DFT results

Calculations on Br6LiPu2 (#162) with r2SCAN+rVV10 yield a density of states at the Fermi level of 0.80 per eV per atom.
With r²SCAN, we obtain for Ba3In3Sn (#12) a density of states at the Fermi level of 0.53 per eV per atom.